DFT results

| crystal | symmetry | case | observed | functional | remark | result |
|---|---|---|---|---|---|---|
| hexagonal InGaO3 | P63/mmc | Te substituting for Ga, 7.14% Te | - | DFT-r2SCAN | - | lattice parameter along the a axis 3.348 angstrom; c-axis length 12.10 angstrom; average distance from the dopant site to its 5 nearest neighbors 2.093 angstrom; relative change in mean atomic volume 2.155 % |
| MnGa₁₂ | No. 204 | - | - | DFT-r2SCAN | doubtful | heat of formation 0.04 eV atom⁻¹ |
| alpha-cristobalite SiO2 | P41212 | (001) surface, 10.6 Å film | SiO2 (amorphous): ionisation energy 9.4 eV | DFT-HSE06 | - | VBM depth below vacuum 9.26 eV |
| LaPtPdIn | - | (10-10) film, ~8 Å thick, outermost La replaced by Ce | - | DFT-PBEsol | - | ⟨dNN⟩ 2.731 angstrom; thickness between the outermost atoms 6.214 angstrom; shortest interatomic distance between a substituted site and the remainder of the film 2.763 angstrom |
| Ca₃VN₃ | No. 63 | substitutional Pb on the vanadium site, 1/4 substitution | - | DFT-HSE06 | - | computed maximum gap around the Fermi energy 0.736 eV; computed highest occupied to lowest unoccupied eigenvalue gap 0.736 eV; total spin magnetic moment of the cell 1 μB |
| MgCd₂SSe₂ | No. 8 | substitutional Bi on the Se site (site 4 of 4), 1/12 substitution | - | r2SCAN+D4 | doubtful: it includes the strain energy of another functional's geometry | ΔE_sub 3.42 eV |
| Sr₂PdO₄ (0 1 0) surface | No. 55 | t_film = 9.8 Å | - | DFT-HSE06 | - | computed lowest direct bandgap 2.364 eV |
| Ge2Si | C2221 | Bi substituting for Ge (site 2 of 3), 1 in 32 | - | vdW-DF | - | computed maximum gap around the Fermi energy 0.679 eV; computed highest occupied to lowest unoccupied eigenvalue gap 0.000 eV |